r²SCAN+rVV10 run on platinum disulfide (PtS₂) in P6₃mc finished: mass density = 7.43 g/cm^3, signed distance to the hull of all other phases (positive above) = -95 meV atom⁻¹, cohesive energy per atom = 4.53 eV atom⁻¹ [measured: PtS2 (P-3m1): cohesive energy = 4.25 eV per atom (heats of formation); PtS2 (hexagonal, P-3m1): density = 7.66 g/cm³ (powder)]
r2SCAN run on Li4CuZnSi2 in P-6m2 finished: mass density = 2.91 g/cm^3, signed distance to the hull of all other phases (positive above) = 21 meV atom⁻¹, cohesive energy per atom = 2.91 eV atom⁻¹, density of states at the Fermi level = 0.14 per eV per atom
r²SCAN+rVV10 run on KTe₂ in Immm finished: mass density = 4.37 g/cm^3, signed distance to the hull of all other phases (positive above) = 51 meV atom⁻¹, cohesive energy per atom = 2.63 eV atom⁻¹, density of states at the Fermi level = 0.28 per eV per atom
r²SCAN+rVV10 run on PdCs₂Se₁₆ in P-4b2 finished: mass density = 4.83 g/cm^3, signed distance to the hull of all other phases (positive above) = -14 meV atom⁻¹, cohesive energy per atom = 2.94 eV atom⁻¹
r²SCAN+rVV10 run on Ag₂Ca in Imma finished: mass density = 6.27 g/cm^3, signed distance to the hull of all other phases (positive above) = -22 meV atom⁻¹, cohesive energy per atom = 3.10 eV atom⁻¹, density of states at the Fermi level = 0.36 per eV per atom
r2SCAN run on ordered Mg₀.₆Hg₀.₁Zn₀.₃ in P6₃mc finished: mass density = 4.57 g/cm^3, signed distance to the hull of all other phases (positive above) = 54 meV atom⁻¹, cohesive energy per atom = 1.61 eV atom⁻¹, density of states at the Fermi level = 0.31 per eV per atom
r2SCAN run on K6CdTl6Pb6 in R-3 finished: mass density = 6.73 g/cm^3, signed distance to the hull of all other phases (positive above) = 27 meV atom⁻¹, cohesive energy per atom = 2.08 eV atom⁻¹
r²SCAN+rVV10 run on CH in P6₃/mmc finished: mass density = 1.60 g/cm^3, signed distance to the hull of all other phases (positive above) = 43 meV atom⁻¹, cohesive energy per atom = 5.14 eV atom⁻¹